HISS run on InGaAl2B2Sb6 in #8 finished: E_mix (ref. InAlBSb3 and GaAlBSb3, both P3m1) = 4.630 meV/atom